Fe2Co5Ni (P4/mmm, #123)
functional: PW91
remark: doubtful: it includes the strain energy of another functional's geometry
E_form: 0.04 eV/atom